Computed values

Formula	Symmetry	lab value	Theory	Formation energy [eV/atom]
ThRh$_{3}$Au$_{2}$	P-3m1	-	r²SCAN	-0.48
MnAu$_{2}$TeO$_{6}$	C2	-	r2SCAN+U	-0.97
zirconium nitride	P6$_{3}$/mmc	ZrN (Fm-3m): formation enthalpy = -1.89 eV/atom (298 K)	r²SCAN	-1.95
NdWN3	Pca21	-	r²SCAN	-1.15
MgZr$_{4}$Al$_{3}$C$_{5}$Bi$_{2}$	P-6m2	-	r²SCAN	-0.56
WAs$_{2}$O$_{7}$	C2	-	r2SCAN+U	-1.61
Ba$_{2}$Sc$_{8}$Mg$_{7}$Zr$_{16}$C$_{19}$	R-3m	-	r²SCAN	-0.73
NiRh3Al5O	P-4m2	-	r²SCAN	-1.29